Relaxed structures from a DFT study of a Si dangling bond (backed by two Si and one O) near the interface of SiO2 on Si(001)

They can include metastable forms and reference structures, such as a clean host or a free molecule. Learned potentials proposed many of the starting structures, and made any amorphous part.

A reaction's end (ClH7O87Si166), relaxed in r2SCAN:
261
Lattice="12.1738 0 0 0 12.1738 0 -0.3008 0.1299 29.8115" pbc="T T T"
O 0.98 8.328 -0.003
O 5.98 6.073 0.101
Si 9.363 11.245 0.12
O 3.818 1.383 0.219
Si 2.475 8.95 0.404
Si 2.267 0.921 0.54
O 10.417 10.08 0.481
Si 4.492 5.555 0.638
Si 11.741 7.678 0.629
Si 7.117 10.564 0.629
Si 5.296 1.916 0.704
Si 11.911 3.905 0.726
Si 7.466 6.623 0.673
Si 9.565 3.28 0.891
O 9.886 0.295 1.025
Si 2.325 10.979 1.679
Si 3.523 7.338 1.826
Si 6.115 0.074 1.927
Si 1.116 2.431 1.945
Si 7.203 8.589 1.935
Si 10.912 9.425 1.925
Si 8.416 4.963 2.029
Si 12.106 5.865 1.977
Si 4.824 3.736 2.067
Si 9.663 1.393 2.222
Si 4.173 11.554 3.145
Si 5.326 8.007 3.243
Si 0.516 10.414 3.161
Si 2.919 3.138 3.31
Si 1.766 6.636 3.256
Si 9.041 9.089 3.33
Si 7.805 0.686 3.435
Si 11.583 1.781 3.448
Si 6.645 4.283 3.406
Si 10.248 5.553 3.38
Si 1.12 8.544 4.539
Si 3.54 1.214 4.555
Si 5.99 6.174 4.641
Si 4.745 9.799 4.63
Si 10.873 3.677 4.687
Si 2.361 4.912 4.718
Si 8.437 10.956 4.668
Si 12.12 12.105 4.718
Si 7.2 2.479 4.785
Si 9.647 7.337 4.758
Si 1.773 0.603 6.011
Si 5.324 1.827 6.012
Si 0.515 4.302 6.041
Si 4.197 5.522 6.035
Si 11.517 7.965 6.015
Si 2.922 9.149 5.971
Si 6.588 10.363 6.009
Si 10.256 11.551 6.042
Si 9.061 3.07 6.072
Si 7.795 6.732 6.059
Si 9.659 1.223 7.389
Si 1.13 2.447 7.359
Si 4.764 3.663 7.372
Si 8.423 4.897 7.408
Si 12.092 6.128 7.386
Si 3.556 7.344 7.375
Si 7.192 8.555 7.409
Si 10.868 9.749 7.413
Si 2.344 10.959 7.375
Si 5.974 12.189 7.374
Si 7.813 0.629 8.725
Si 11.481 1.85 8.735
Si 2.94 3.069 8.73
Si 6.59 4.253 8.741
Si 10.263 5.516 8.746
Si 1.742 6.715 8.745
Si 4.155 11.57 8.739
Si 5.372 7.933 8.766
Si 9.032 9.138 8.768
Si 0.516 10.388 8.753
Si -0.093 0.048 10.11
Si 3.536 1.239 10.086
Si 7.221 2.445 10.105
Si 10.881 3.681 10.101
Si 2.352 4.881 10.107
Si 5.969 6.069 10.108
Si 9.626 7.3 10.132
Si 1.107 8.54 10.085
Si 4.759 9.766 10.112
Si 8.423 10.99 10.096
Si 5.371 1.84 11.427
Si 2.917 9.147 11.441
Si 6.592 10.387 11.447
Si 1.717 0.659 11.483
Si 9.05 3.081 11.463
Si 0.546 4.258 11.472
Si 4.155 5.48 11.502
Si 7.797 6.639 11.479
Si 11.469 7.922 11.459
Si 10.246 11.621 11.455
Si 7.151 8.505 12.734
Si 9.674 1.285 12.833
Si 4.791 3.627 12.838
Si -0.058 6.085 12.801
Si 3.515 7.342 12.819
Si 10.829 9.769 12.77
Si 2.283 10.966 12.782
Si 5.97 12.219 12.807
Si 1.151 2.469 12.91
Si 8.433 4.839 12.912
Si 8.96 9.128 14.041
Si 7.801 0.74 14.142
Si 5.349 7.962 14.136
Si 4.114 11.55 14.111
Si 10.347 5.463 14.188
Si 1.727 6.694 14.209
Si 0.458 10.357 14.152
Si 11.468 1.893 14.265
Si 3.033 3.006 14.274
Si 6.562 4.213 14.274
Si 8.255 10.968 15.313
Si 9.698 7.362 15.394
Si 5.955 6.163 15.477
Si 1.044 8.52 15.54
Si 4.731 9.764 15.512
Si 3.578 1.095 15.613
Si 2.504 4.909 15.558
Si -0.149 12.181 15.553
Si 10.923 3.705 15.701
Si 7.136 2.381 15.751
Si 7.916 6.615 16.633
Si 10.117 11.295 16.616
Si 6.376 10.908 16.745
Si 11.247 8.384 16.837
Si 2.817 9.318 16.811
Si 1.814 0.102 16.867
Si 8.844 3.586 16.908
Si 0.744 4.32 16.935
Si 5.52 1.041 16.995
Si 4.291 5.559 17.006
O 8.248 5.094 17.136
O 10.696 9.881 17.155
O 2.313 10.785 17.318
O 0.429 5.767 17.616
H 4.777 4.317 17.68
O 7.844 7.66 17.886
O 11.378 1.822 18.107
O 6.776 10.137 18.144
O 1.353 3.417 18.151
O 3.082 8.403 18.159
O 1.519 0.756 18.326
H 10.454 1.998 18.338
Cl 9.2 12.127 18.296
H 11.533 0.915 18.383
O 11.357 7.833 18.372
O 9.119 3.174 18.486
Si 4.139 7.269 18.666
Si 11.729 6.342 18.841
Si 7.005 8.681 18.809
O 10.382 5.475 18.975
O 5.544 8.016 19
Si 1.711 2.164 19.097
Si 4.676 1.357 19.239
O 3.311 2.25 19.392
Si 9.647 4.208 19.641
O 4.394 12.028 19.829
O 3.694 6.7 20.147
O 5.763 2.115 20.172
O 0.423 6.332 20.182
O 7.838 8.876 20.178
O 0.848 2.102 20.474
O 10.726 3.435 20.523
O 8.418 4.753 20.495
H 2.165 11.055 20.58
O 6.052 5.724 20.832
O 8.099 1.509 21.119
H 2.405 8.007 21.096
Si 3.497 11.41 21.058
O 10.675 0.891 21.177
Si 11.581 2.255 21.195
O 8.764 11.161 21.2
Si 4.681 6.36 21.41
Si 6.631 2.037 21.53
Si 8.132 9.712 21.534
Si 7.261 4.962 21.576
Si 9.188 0.459 21.69
Si 0.554 6.944 21.668
O 4.208 10.098 21.684
O 1.709 8.067 21.758
O 6.766 3.529 22.144
O 11.325 7.622 22.072
O 3.395 0.36 22.222
O 5.043 7.707 22.213
O 6.726 9.823 22.312
O 3.984 5.25 22.35
O 9.188 8.991 22.501
O 5.917 1.081 22.639
O 0.83 5.679 22.638
Si 5.239 9.265 22.594
O 11.805 2.714 22.731
O 7.747 5.873 22.825
Si 4.391 1.142 23.219
O 3.946 2.687 23.181
O 9.953 4.59 23.213
Si 10.393 8.229 23.228
O 9.073 0.559 23.301
Si 3.885 4.229 23.602
Si 11.01 3.552 23.865
Si 8.95 5.667 23.891
O 9.747 7.047 24.138
Si 1.104 5.319 24.181
O 11.287 9.166 24.209
O 4.997 9.444 24.196
O 2.458 4.468 24.312
O 11.345 0.262 24.457
Si 9.898 0.96 24.619
O 4.298 0.461 24.695
O -0.097 4.385 24.749
O 5.056 4.523 24.689
O 10.137 2.548 24.778
O 1.202 6.689 25.015
O 1.746 11.999 24.965
O 4.819 7.065 25.13
O 8.4 5.109 25.293
Si 5.454 8.517 25.45
O 7.082 8.5 25.593
Si 0.265 12.165 25.6
Si 3.132 0.114 25.767
Si 11.2 9.389 25.822
O 9.119 0.459 25.92
Si 4.957 5.635 25.863
O 9.61 9.436 26.102
O -0.213 10.757 26.285
Si 1.148 7.391 26.468
O 2.285 8.542 26.507
O 0.35 1.325 26.557
O 11.888 8.141 26.612
Si 8.091 9.27 26.611
O 2.945 1.408 26.735
O 3.349 11.02 26.744
Si 7.749 5.078 26.762
O 3.685 5.27 26.768
O 6.288 5.764 26.76
O 7.477 10.76 26.797
O 4.845 8.981 26.883
O 7.444 3.558 27.196
Si 8.298 12.1 27.182
Si 3.352 9.491 27.262
Si 1.586 1.936 27.455
O 1.765 3.557 27.611
O 1.393 6.219 27.581
O 7.276 1.034 27.743
Si 2.484 5.018 27.808
O 8.735 5.87 27.78
O 8.177 8.475 28.014
Si 7.284 2.508 28.403
O 9.328 11.728 28.37
Si 8.744 7.16 28.794
O 1.285 1.216 28.878
O 3.042 9.387 28.851
H -0.162 4.272 29.128
O 5.895 2.597 29.245
H 6.035 10.48 29.193
O 8.565 2.781 29.345
O 3.161 5.163 29.275
O 10.277 7.429 29.317

A reaction's end (ClH7O87Si166), relaxed in r2SCAN:
261
Lattice="12.1738 0 0 0 12.1738 0 -0.3008 0.1299 29.8115" pbc="T T T"
O 0.979 8.322 0
O 5.983 6.069 0.096
Si 9.372 11.238 0.124
O 3.825 1.385 0.209
Si 2.473 8.942 0.413
Si 2.276 0.919 0.548
O 10.433 10.078 0.482
Si 4.494 5.553 0.634
Si 11.739 7.67 0.627
Si 7.127 10.56 0.63
Si 5.303 1.922 0.69
Si 11.924 3.901 0.725
Si 7.472 6.613 0.663
Si 9.576 3.279 0.887
O 9.899 0.294 1.02
Si 2.337 10.977 1.683
Si 3.531 7.335 1.827
Si 6.127 0.079 1.916
Si 1.131 2.432 1.95
Si 7.216 8.582 1.927
Si 10.924 9.421 1.925
Si 8.429 4.962 2.024
Si 12.117 5.861 1.974
Si 4.834 3.735 2.062
Si 9.677 1.392 2.217
Si 4.189 11.56 3.141
Si 5.34 8.007 3.237
Si 0.528 10.414 3.162
Si 2.934 3.141 3.311
Si 1.776 6.637 3.256
Si 9.052 9.088 3.326
Si 7.817 0.687 3.426
Si 11.596 1.781 3.447
Si 6.657 4.283 3.399
Si 10.263 5.551 3.376
Si 1.139 8.547 4.537
Si 3.56 1.22 4.555
Si 6.007 6.177 4.632
Si 4.768 9.805 4.621
Si 10.889 3.678 4.686
Si 2.378 4.916 4.717
Si 9.668 7.338 4.749
Si 8.456 10.96 4.66
Si -0.035 12.107 4.718
Si 7.217 2.481 4.777
Si 1.794 0.608 6.01
Si 5.346 1.836 6.011
Si 0.534 4.304 6.038
Si 4.217 5.53 6.029
Si 7.817 6.732 6.045
Si 11.535 7.97 6.01
Si 2.946 9.157 5.963
Si 6.611 10.368 6.001
Si 10.273 11.555 6.038
Si 9.076 3.07 6.067
Si 9.679 1.228 7.387
Si 1.156 2.454 7.358
Si 4.791 3.679 7.37
Si 8.44 4.9 7.398
Si -0.06 6.134 7.379
Si 3.586 7.357 7.366
Si 7.225 8.556 7.392
Si 10.891 9.755 7.408
Si 2.374 10.966 7.371
Si 6.002 12.196 7.367
Si 7.834 0.639 8.726
Si 11.504 1.859 8.729
Si 2.972 3.079 8.725
Si 6.614 4.273 8.747
Si 10.279 5.521 8.731
Si 1.769 6.728 8.728
Si 5.413 7.936 8.749
Si 0.544 10.394 8.743
Si 4.191 11.573 8.735
Si 9.054 9.144 8.761
Si -0.065 0.055 10.098
Si 3.583 1.249 10.077
Si 7.241 2.461 10.104
Si 10.904 3.695 10.089
Si 2.389 4.904 10.09
Si 6.006 6.095 10.122
Si 9.646 7.301 10.118
Si 1.139 8.548 10.075
Si 4.818 9.763 10.094
Si 8.444 10.996 10.092
Si 5.405 1.85 11.445
Si 0.578 4.289 11.441
Si 11.489 7.921 11.433
Si 2.984 9.124 11.404
Si 10.271 11.626 11.439
Si 1.761 0.664 11.451
Si 9.069 3.107 11.452
Si 4.186 5.489 11.501
Si 7.83 6.685 11.503
Si 6.624 10.402 11.464
Si 10.845 9.76 12.742
Si 2.381 10.956 12.706
Si 6.011 0.06 12.836
Si 9.681 1.296 12.801
Si 1.202 2.499 12.848
Si 4.815 3.643 12.849
Si -0.023 6.104 12.794
Si 3.557 7.34 12.829
Si 7.207 8.556 12.792
Si 8.45 4.865 12.909
Si 0.566 10.273 14.001
Si 9.013 9.216 14.126
Si 4.136 11.57 14.12
Si 7.845 0.766 14.173
Si 11.514 1.91 14.153
Si 10.366 5.507 14.169
Si 1.762 6.689 14.223
Si 5.382 7.978 14.157
Si 3.038 3.026 14.271
Si 6.589 4.227 14.284
Si 0.006 12.132 15.258
Si 9.731 7.398 15.426
Si 5.982 6.169 15.496
Si 1.102 8.537 15.528
Si 4.784 9.796 15.518
Si 8.38 11.088 15.464
Si 3.578 1.131 15.618
Si 10.934 3.693 15.606
Si 2.495 4.898 15.603
Si 7.155 2.405 15.772
Si 10.428 11.394 16.532
Si 7.953 6.602 16.657
Si 1.775 0.106 16.766
Si 11.307 8.43 16.843
Si 2.86 9.372 16.812
Si 6.423 10.941 16.771
Si 8.921 3.569 16.891
Si 0.666 4.316 16.923
Si 5.516 1.052 16.981
Si 4.299 5.572 17.016
O 8.327 5.081 17.127
O 10.822 9.954 17.162
O 2.325 10.838 17.322
O 0.305 5.742 17.617
H 4.782 4.342 17.716
O 10.463 0.308 17.842
O 7.86 7.609 17.936
O 1.133 0.766 18.143
O 6.761 10.072 18.121
O 1.06 3.348 18.185
O 3.097 8.444 18.16
H 11.326 0.481 18.262
H 9.386 0.523 18.357
O 9.381 3.201 18.419
O 11.402 7.887 18.38
Cl 7.91 0.587 18.598
Si 4.127 7.283 18.669
Si 7.004 8.647 18.823
Si 11.705 6.388 18.878
Si 1.554 2.067 19.029
O 5.542 7.991 19.023
O 10.323 5.612 19.145
Si 4.617 1.307 19.211
O 3.159 2.088 19.222
Si 9.678 4.22 19.645
O 4.353 11.984 19.826
O 3.664 6.705 20.14
O 5.587 2.122 20.232
O 0.479 6.385 20.168
O 7.826 8.868 20.194
O 0.733 1.949 20.421
O 10.782 3.488 20.541
O 8.341 4.579 20.451
H 2.133 11.009 20.576
O 6.043 5.754 20.793
O 10.54 0.919 21.148
H 2.414 8.039 21.15
Si 3.46 11.38 21.063
Si 11.513 2.228 21.203
O 8.657 11.196 21.189
O 8.003 1.602 21.28
Si 4.662 6.352 21.393
Si 7.22 4.939 21.535
Si 8.099 9.721 21.543
Si 6.498 2.072 21.572
Si 9.073 0.481 21.718
Si 0.558 6.964 21.672
O 4.182 10.083 21.703
O 1.728 8.065 21.825
O 11.324 7.656 22.044
O 3.324 0.34 22.215
O 6.598 3.578 22.158
O 5.006 7.687 22.225
O 3.975 5.219 22.315
O 6.701 9.785 22.339
O 9.2 9.047 22.496
O 0.782 5.682 22.636
Si 5.209 9.242 22.61
O 5.826 1.088 22.678
O 11.788 2.658 22.737
O 7.771 5.856 22.754
Si 4.298 1.128 23.231
O 3.838 2.671 23.194
O 9.961 4.573 23.195
Si 10.39 8.246 23.209
O 9.044 0.491 23.333
Si 3.856 4.224 23.586
Si 8.949 5.659 23.847
Si 10.998 3.525 23.859
O 9.736 7.045 24.089
Si 1.071 5.325 24.177
O 11.287 9.153 24.218
O 4.962 9.422 24.21
O 2.446 4.516 24.308
O 11.324 0.254 24.474
Si 9.871 0.94 24.629
O 4.237 0.439 24.7
O -0.104 4.352 24.741
O 5.034 4.5 24.672
O 10.102 2.533 24.762
O 1.141 6.691 25.019
O 1.706 11.972 24.995
O 4.802 7.039 25.134
O 8.382 5.117 25.252
Si 5.429 8.493 25.458
O 7.056 8.486 25.601
Si 0.229 12.152 25.628
Si 11.175 9.376 25.829
Si 3.093 12.266 25.79
O 9.106 0.461 25.943
Si 4.942 5.604 25.855
O 9.582 9.419 26.083
O -0.256 10.747 26.31
Si 1.117 7.383 26.476
O 2.258 8.531 26.513
O 0.32 1.316 26.581
O 11.859 8.134 26.635
Si 8.069 9.262 26.611
Si 7.752 5.068 26.732
O 6.278 5.725 26.746
O 2.917 1.391 26.751
O 3.676 5.24 26.77
O 7.459 10.753 26.801
O 3.332 11.002 26.763
O 4.822 8.954 26.892
O 7.476 3.542 27.174
Si 8.283 12.088 27.196
Si 3.333 9.47 27.27
Si 1.562 1.927 27.471
O 1.749 3.547 27.623
O 1.381 6.205 27.579
O 8.734 5.875 27.744
O 7.267 1.025 27.765
Si 2.474 5.006 27.811
O 8.172 8.472 28.017
Si 7.292 2.511 28.397
O 9.323 11.709 28.372
Si 8.743 7.15 28.78
O 1.272 1.208 28.896
O 3.037 9.367 28.859
H -0.151 4.27 29.127
O 5.899 2.619 29.234
H 6.049 10.477 29.191
O 8.57 2.785 29.343
O 3.155 5.163 29.276
O 10.273 7.418 29.315

A reaction's end (ClH7O87Si166), relaxed in HSE06:
261
Lattice="12.1738 0 0 0 12.1738 0 -0.3008 0.1299 29.8115" pbc="T T T"
O 0.98 8.326 0.026
O 5.984 6.074 0.126
Si 9.378 11.254 0.136
O 3.823 1.364 0.257
Si 2.472 8.953 0.419
O 10.436 10.101 0.512
Si 2.269 0.912 0.562
Si 4.494 5.551 0.643
Si 11.738 7.679 0.648
Si 5.298 1.902 0.732
Si 7.47 6.623 0.686
Si 7.135 10.565 0.651
Si 11.912 3.903 0.759
Si 9.568 3.285 0.927
O 9.881 0.314 1.033
Si 2.329 10.975 1.704
Si 3.527 7.337 1.832
Si 10.92 9.428 1.945
Si 6.122 0.065 1.952
Si 1.121 2.426 1.965
Si 12.11 5.868 1.996
Si 7.212 8.589 1.95
Si 4.827 3.734 2.076
Si 8.421 4.972 2.051
Si 9.667 1.394 2.243
Si 5.331 8.005 3.249
Si 0.525 10.41 3.183
Si 4.18 11.549 3.162
Si 2.926 3.137 3.321
Si 1.774 6.637 3.266
Si 9.048 9.086 3.345
Si 6.648 4.282 3.417
Si 10.256 5.555 3.396
Si 7.811 0.681 3.453
Si 11.591 1.775 3.462
Si 3.55 1.214 4.564
Si 5.997 6.175 4.644
Si 1.133 8.541 4.551
Si 4.755 9.795 4.639
Si 10.882 3.674 4.694
Si 2.37 4.912 4.726
Si 8.448 10.953 4.68
Si -0.044 12.102 4.734
Si 7.207 2.479 4.794
Si 9.658 7.338 4.77
Si 1.786 0.604 6.018
Si 5.333 1.828 6.018
Si 0.525 4.301 6.044
Si 4.207 5.523 6.038
Si 11.529 7.965 6.023
Si 2.934 9.148 5.978
Si 6.598 10.36 6.014
Si 9.07 3.068 6.075
Si 7.804 6.729 6.059
Si 10.264 11.55 6.052
Si 9.67 1.224 7.392
Si 1.144 2.449 7.361
Si 4.777 3.668 7.374
Si 8.432 4.896 7.407
Si -0.07 6.128 7.387
Si 3.57 7.345 7.376
Si 7.208 8.552 7.406
Si 10.882 9.749 7.417
Si 2.359 10.959 7.378
Si 5.986 12.189 7.373
Si 7.822 0.632 8.723
Si 11.495 1.853 8.731
Si 2.956 3.072 8.729
Si 6.601 4.26 8.743
Si 10.272 5.514 8.738
Si 1.755 6.717 8.738
Si 4.172 11.568 8.739
Si 5.392 7.929 8.759
Si 9.044 9.137 8.765
Si 0.531 10.389 8.751
Si -0.075 0.051 10.102
Si 3.559 1.241 10.079
Si 7.23 2.45 10.1
Si 10.895 3.684 10.092
Si 2.37 4.89 10.099
Si 5.986 6.077 10.112
Si 9.636 7.294 10.121
Si 1.122 8.539 10.076
Si 4.787 9.76 10.1
Si 8.435 10.992 10.085
Si 5.387 1.842 11.43
Si 9.059 3.093 11.448
Si 11.479 7.913 11.438
Si 2.949 9.128 11.416
Si 6.609 10.393 11.442
Si 10.258 11.625 11.436
Si 1.741 0.66 11.466
Si 0.564 4.268 11.454
Si 4.17 5.483 11.499
Si 7.812 6.657 11.482
Si 7.177 8.53 12.744
Si 10.836 9.762 12.733
Si 2.337 10.954 12.734
Si 9.678 1.291 12.805
Si 4.8 3.631 12.834
Si -0.041 6.088 12.791
Si 3.53 7.337 12.82
Si 5.995 12.222 12.808
Si 1.18 2.48 12.878
Si 8.438 4.848 12.899
Si 0.51 10.309 14.05
Si 7.825 0.75 14.143
Si 5.366 7.975 14.128
Si 8.985 9.176 14.056
Si 4.137 11.551 14.1
Si 11.488 1.903 14.198
Si 10.348 5.485 14.165
Si 1.742 6.675 14.213
Si 3.042 3.009 14.272
Si 6.571 4.219 14.262
Si 9.707 7.389 15.382
Si 8.334 11.025 15.369
Si -0.074 12.145 15.373
Si 5.963 6.167 15.455
Si 1.074 8.527 15.509
Si 4.768 9.781 15.509
Si 3.588 1.093 15.6
Si 10.912 3.702 15.642
Si 2.501 4.889 15.588
Si 7.146 2.393 15.738
Si 7.922 6.627 16.611
Si 10.283 11.355 16.575
Si 6.423 10.928 16.744
Si 1.784 0.089 16.788
Si 11.271 8.41 16.807
Si 2.839 9.338 16.791
Si 8.863 3.584 16.89
Si 0.681 4.316 16.92
Si 5.53 1.044 16.974
Si 4.306 5.578 16.992
O 8.284 5.104 17.068
O 10.762 9.918 17.162
O 2.32 10.802 17.287
O 0.393 5.761 17.609
H 4.802 4.342 17.668
O 7.83 7.66 17.869
O 3.078 8.406 18.122
O 6.846 10.167 18.141
Cl 9.875 0.37 18.193
O 1.285 0.749 18.187
O 1.06 3.329 18.163
O 11.363 7.851 18.346
O 9.134 3.205 18.452
Si 4.139 7.287 18.65
Si 11.717 6.358 18.843
Si 7.009 8.693 18.794
Si 1.592 2.08 19.031
O 10.37 5.503 19.011
O 5.531 8.07 18.959
Si 4.614 1.333 19.194
O 3.202 2.176 19.235
Si 9.649 4.199 19.621
H 11.581 9.639 19.662
O 4.336 12.018 19.805
O 3.725 6.643 20.089
O 5.651 2.11 20.165
O 0.418 6.388 20.172
O 7.836 8.868 20.167
O 0.772 1.966 20.425
O 10.741 3.389 20.456
O 8.431 4.708 20.515
O 11.933 10.029 20.468
H 11.663 10.95 20.452
H 2.145 11.033 20.598
O 6.078 5.753 20.823
O 8.02 1.472 21.099
Si 3.475 11.411 21.064
O 10.611 0.861 21.207
Si 11.536 2.208 21.178
O 8.724 11.151 21.211
Si 4.678 6.358 21.375
H 1.193 9.028 21.393
Si 6.558 2.024 21.5
Si 8.109 9.69 21.534
Si 7.252 4.943 21.565
Si 9.113 0.452 21.708
Si 0.51 6.989 21.668
O 4.21 10.14 21.721
O 1.546 8.213 21.782
O 6.712 3.514 22.098
O 11.195 7.445 22.09
O 3.352 0.387 22.2
O 5.002 7.705 22.191
O 4.018 5.228 22.318
O 6.707 9.786 22.309
O 9.165 8.977 22.497
O 5.869 1.071 22.623
O 0.969 5.756 22.6
Si 5.214 9.249 22.597
O 11.789 2.708 22.691
O 7.721 5.81 22.846
Si 4.352 1.141 23.212
O 3.931 2.689 23.193
O 9.952 4.591 23.218
Si 10.335 8.172 23.229
O 9.028 0.591 23.317
Si 3.908 4.238 23.585
Si 11.024 3.557 23.837
Si 8.922 5.631 23.91
Si 1.15 5.35 24.142
O 9.654 7.04 24.173
O 11.266 9.097 24.188
O 4.988 9.414 24.2
O 2.493 4.498 24.303
O 11.316 0.254 24.466
Si 9.882 0.976 24.624
O 4.26 0.448 24.68
O -0.059 4.404 24.667
O 5.075 4.53 24.675
O 10.173 2.555 24.77
O 1.215 6.694 25.014
O 1.717 11.997 24.956
O 4.806 7.057 25.178
O 8.402 5.051 25.313
Si 5.439 8.512 25.471
O 7.062 8.509 25.624
Si 0.241 12.143 25.6
Si 11.191 9.347 25.797
Si 3.102 12.278 25.759
O 9.111 0.496 25.937
Si 4.961 5.613 25.872
O 9.607 9.412 26.09
O -0.224 10.718 26.247
Si 1.148 7.373 26.471
O 2.272 8.53 26.538
O 0.336 1.282 26.586
O 11.883 8.113 26.604
Si 8.095 9.267 26.62
O 2.925 1.394 26.731
O 3.311 11.014 26.736
Si 7.753 5.056 26.78
O 3.702 5.208 26.777
O 6.294 5.739 26.762
O 7.505 10.764 26.81
O 4.826 8.998 26.893
O 7.444 3.546 27.235
Si 8.315 12.105 27.202
Si 3.332 9.494 27.275
Si 1.575 1.912 27.468
O 1.758 3.533 27.631
O 1.406 6.19 27.568
O 7.293 1.026 27.785
Si 2.492 4.99 27.811
O 8.732 5.868 27.788
O 8.191 8.472 28.022
Si 7.291 2.5 28.441
O 9.345 11.727 28.386
Si 8.746 7.156 28.801
O 1.297 1.201 28.898
O 3.028 9.405 28.865
H -0.167 4.263 29.16
H 6.051 10.481 29.219
O 5.9 2.575 29.278
O 3.167 5.162 29.276
O 10.271 7.424 29.344
O 8.563 2.795 29.384
